Simulation summary

formula; symmetry; system; theory; strain energy [meV/atom]; direction-averaged in-plane stress σ_ip (positive for tension) [GPa]
ZnAlPSe; R3m, rhombohedral; +2.4% biaxial strain in the (0001) plane, other dimensions held; PBEsol; 12.41; 3.990
CoPtF6; R-3; +0.8% biaxial strain in the (10-10) plane; SevenNet-l3i5 (machine-learned potential); 0.343; 0.512